Computed values

* MgZrGa2 (P4/mmm): SOGGA wavenumber of the lowest-lying optical phonon at the Brillouin zone centre (negative if imaginary) 133.7 cm⁻¹